Computed values

HSE06 hybrid DFT gives the LaYBi(001) surface (space group I4/mmm, #139) (8.9 Å film) a work function of 2.6 eV. r2SCAN meta-GGA predicts that the FeCo$_{2}$(001) surface (space group C2/m, #12) (4.0 Å film) has a work function of 4.8 eV. r2SCAN+SOC gives the Sc$_{4}$Pt$_{2}$AuAg(11$\bar{2}$0) surface (space group R$\bar{3}$m, #166) (11.7 Å film) a work function of 3.6 eV. HSE06 hybrid DFT gives the Y$_{2}$PtIn(110) surface (space group P4/mmm, #123) (12.5 Å film) a work function of 3.4 eV. r2SCAN+rVV10 predicts that the AgMnSe$_{2}$(11$\bar{2}$0) surface (space group P$\bar{3}$m1, #164) (3.8 Å film) has a work function of 5.6 eV. mBEEF gives the TiMnIrZn(110) surface (space group F$\bar{4}$3m, #216) (6.3 Å film) (remark: doubtful) a work function of 4.6 eV. r2SCAN meta-GGA gives the (001) surface of SrPd5Bi2 (space group Immm) (5.7 Å film) a work function of 4.2 eV. DFT (PBEsol) predicts that the (111) surface of Ca6Sn2O (space group Fm-3m) (16.9 Å film) has a work function of 3.3 eV. HSE06 hybrid DFT predicts that the (100) surface of TlCuF3 (space group I4/mcm) (8.9 Å film) has a work function of 6.3 eV. r2SCAN meta-GGA predicts that the CoPt$_{2}$Ni$_{4}$(11$\bar{2}$0) surface (space group R3m, #160) (5.2 Å film) has a work function of 4.7 eV. v2-sregTM predicts that the SrMg$_{2}$Bi$_{2}$(100) surface (space group C2/m, #12) (9.8 Å film) has a work function of 4.0 eV. DFT (PBEsol) gives a (110) film of CrIr4 (about 8 Å thick ({210} on the underlying cubic axes), with Au for the outermost Ir) a work function of 5.1 eV. BEEF-vdW predicts that a (110) film of Y2NiZn (about 10 Å thick, with Sc for the outermost Y) has a work function of 3.7 eV. r2SCAN+D3(BJ)+SOC predicts that the (1 0 0) surface plane of CeCu2Si2 (space group I4/mmm) (film thickness 4.0 Å) has a work function of 3.8 eV. DFT (PBEsol) gives the Ru$_{2}$CuAl$_{6}$(100) surface (space group C2/m, #12) (4.2 Å film) a work function of 3.7 eV. r2SCAN meta-GGA gives the (10-10) surface of Ta2Ni3Ge (space group P63/mmc) (4.2 Å film) a work function of 4.3 eV.